A surface O atom (bonded to H and Si, and to Al of the adsorbate; donating an H bond to O; 1.5 Å below the adsorbate-free surface's top heavy atom) beside the adsorbed product of the step O-H* + O-AlMe(OiPr)* → (O)2Al(OiPr)* + CH4 (earlier: AlMe2(OiPr) monomer binds at O-H and loses Me as CH4) on amorphous SiO2 with 4.1 OH per nm² (coverage 0.69 per nm²) was studied in r2SCAN+rVV10 (remark: one small patch, and a learned potential made the glass; the surface is metastable, as it has a lower form; the product may have lower forms), where its O–H bond length equals 0.97 Å, its O–Si bond length equals 1.72 Å, its oxygen–aluminum bond distance to the adsorbate equals 1.94 Å and its H···O hydrogen-bond length (as donor) equals 2.07 Å.

Within r2SCAN+rVV10, a surface O atom (bonded to H, and to O of the adsorbate; accepting an H bond from O; 0.2 Å above the adsorbate-free surface's top heavy atom) beside reacted atomic O (turned into HO2 (with OH from the slab, on Al)) on amorphous Al₂O₃ with 7.2 OH groups/nm² (0.90 nm⁻² coverage) (remark: one small patch, and a learned potential made the glass; the surface is metastable, as it has a lower form; other products may be lower) is found to have an O–H bond length of 0.97 Å, an O–O_ads bond length of 1.46 Å and a H···acceptor distance of the hydrogen bond accepted from O of 1.76 Å.

Within r2SCAN+rVV10, a surface O atom (bonded to 2 H and Hf; donating an H bond to Cl; 0.2 Å above the adsorbate-free surface's top heavy atom) beside reacted Si2Cl6 (split into Cl5Si2 (on Hf and O) and Cl (on Hf)) on hydroxylated monoclinic HfO₂ (-111) facet with 2.3 terminal OH and 2.3 μ-OH groups per nm² (0.76 nm⁻² coverage) (remark: other products may be lower) is found to have an O–H bond length of 0.97 Å, an O–Hf bond length of 2.24 Å and a H···Cl hydrogen-bond length (as donor) of 2.18 Å.

Within r2SCAN+rVV10, a surface O atom (bonded to H and 2 Zn, and to Si of the adsorbate; 1.7 Å below the adsorbate-free surface's top heavy atom) beside intact adsorbed SiCl4 on amorphous InGaZnO₄ with 6.9 OH groups/nm² (0.86 nm⁻² coverage) (remark: one small patch, and a learned potential made the glass; the surface is metastable, as it has a lower form; at best metastable, as a reacted form is lower) is found to have an O–H bond length of 0.97 Å, an O-Zn bond length (min) of 2.18 Å, a max. O-Zn bond distance of 2.19 Å and an oxygen–silicon bond distance to the adsorbate of 1.77 Å.